Simulation summary

When BaCd2Sb2 [P-3m1, trigonal] is calculated with DFT (PBEsol), the bulk modulus is 42 GPa.
We ran PET-OMat-S (machine-learned potential) on Ag3In4Sn [Pm, monoclinic] and found that its bulk modulus is 45 GPa.